Calculated properties

* Li₂NaSb in R3m: PBEsol on HSE06 bands with spin–orbit coupling μn (directional avg., T = 300 K) 273.5 cm²/(V s), in-plane (basal) electron mobility at room temperature 230.8 cm²/(V s), 300 K electron mobility along the crystallographic c-axis 358.9 cm²/(V s), directionally averaged hole mobility at room temperature 56.33 cm²/(V s), basal-plane μp at room temperature 83.42 cm²/(V s), μh (∥ c, 300 K) 2.139 cm²/(V s)
* Sb₂SnTe₄ in R3̄m, -0.5% strain applied along the [11̄00] axis: r2SCAN+rVV10 lowest optical phonon frequency at Γ (imaginary shown as negative) 33.22 cm⁻¹
* Ba2Ag2Bi2Se5S in Pm: DFT-LDA (remark: doubtful: it includes the strain energy of another functional's geometry) energy of mixing ΔE_mix (reference states: BaAgBiSe₃ and BaAgBiS₃, both in space group P21/m) 2.161 meV per atom
* CoHfNiSi₂ in I4̄m2: HSE12 volume per atom 13.5 Å³ per atom
* ordered KTe₀.₅Se₁.₅ in Cc: r2SCAN meta-GGA (remark: doubtful: it relaxed to a cell whose proportions differ from the given one's by over 8%) formation energy -0.84 eV per atom
* Sr2Au2ZnSi5 in Amm2, -0.5% uniaxial strain along [100]: HSE06 hybrid DFT volume per atom 19.8 Å³ per atom
* Al₄Ga₂LaZn in P4/mmm: HSE06 hybrid DFT formation energy -0.32 eV per atom
* AtSY in P2₁/m: DFT-LDA bulk modulus 20 GPa
* Mg3Sc2Os in P4/mmm: MACE-MPA-0 (machine-learned potential) bulk modulus 50 GPa
* ilmenite-type CaO₃Sn, -2% biaxial strain parallel to (0001): r2SCAN+D3(BJ)-ATM mean electronic dielectric constant ε∞ 3.533, polarization-averaged long-wavelength refractive index 1.880, birefringence (ne − no) -0.058
* AlC₂LiO₆ in R3̄: DD-r2SCANH calculated energy gap 8.99 eV
* Ge₂PbSn in Pmc2₁: PBEsol+SOC volume per atom 30.2 Å³ per atom